Computed values

r2SCAN predicts that AgTiSnS$_4$ (Imma) (under uniaxial strain of -2% in the [001] direction) has a V/N of 21.2 Å³ per atom.
rev-vdW-DF2 gives Ti2Sn3S6Se4 (P3m1) a V/N of 22.8 Å³ per atom.